Computed values

Ru2AuGa4 intermetallic (I4/mmm) by HSE → frequency of the lowest Γ-point optical mode (negative values denote imaginary frequencies) 18.81 cm⁻¹